Computed values

compound	space group	method	result
K2AgSn3S8	R3m	r²SCAN+rVV10	average Bader charge of K 0.84 e; average Bader charge of Ag 0.58 e; average Bader charge of Sn 1.71 e; average Bader charge of S -0.92 e
tetragonal K2MnSnTe4	I-42m	r²SCAN+rVV10	average Bader charge of K 0.80 e; average Bader charge of Mn 0.97 e; average Bader charge of Sn 0.79 e; average Bader charge of Te -0.84 e
PdAu2Sn4	R-3m	DFT-r2SCAN	average Bader charge of Pd -0.57 e; average Bader charge of Au -0.87 e; average Bader charge of Sn 0.58 e
hexagonal Zr9Al4O3	P63/mmc	DFT-r2SCAN	average Bader charge of Zr 0.83 e; average Bader charge of Al -0.76 e; average Bader charge of O -1.48 e
Mg2Cu3	Cmce	DFT-r2SCAN	average Bader charge of Mg 1.53 e; average Bader charge of Cu -1.02 e
orthorhombic Li2PuO4	Pnma	r²SCAN+U	average Bader charge of Li 0.90 e; average Bader charge of Pu 2.71 e; average Bader charge of O -1.13 e
orthorhombic V2O3F	Imma	r²SCAN+U	average Bader charge of V 2.12 e; average Bader charge of O -1.16 e; average Bader charge of F -0.77 e
monoclinic InSiS3	C2/m	r²SCAN+rVV10	average Bader charge of In 1.02 e; average Bader charge of Si 2.63 e; average Bader charge of S -1.22 e
tetragonal TiNb4Mn5	P4/mmm	DFT-r2SCAN	average Bader charge of Ti 1.22 e; average Bader charge of Nb 0.70 e; average Bader charge of Mn -0.81 e
hexagonal Mg3Ni2PtIn3	P-62m	DFT-r2SCAN	average Bader charge of Mg 1.57 e; average Bader charge of Ni -0.86 e; average Bader charge of Pt -2.33 e; average Bader charge of In -0.22 e
CuSeO3	P21/m	r²SCAN+U+rVV10	average Bader charge of Cu 1.20 e; average Bader charge of Se 2.09 e; average Bader charge of O -1.10 e
hexagonal Nb4GaGeC2	P-6m2	DFT-r2SCAN	average Bader charge of Nb 1.34 e; average Bader charge of Ga -0.71 e; average Bader charge of Ge -0.90 e; average Bader charge of C -1.86 e
trigonal Rb3Bi(PO4)2	P-3m1	DFT-r2SCAN	average Bader charge of Rb 0.88 e; average Bader charge of Bi 2.17 e; average Bader charge of P 3.85 e; average Bader charge of O -1.56 e
rhombohedral ZnSe	R3m	DFT-r2SCAN	average Bader charge of Zn 0.84 e; average Bader charge of Se -0.84 e
NaGaP	C2/m	DFT-r2SCAN	average Bader charge of Na 0.83 e; average Bader charge of Ga 0.53 e; average Bader charge of P -1.36 e
tetragonal Sm2Cu2In	P4/mbm	DFT-r2SCAN	average Bader charge of Sm 1.38 e; average Bader charge of Cu -0.99 e; average Bader charge of In -0.77 e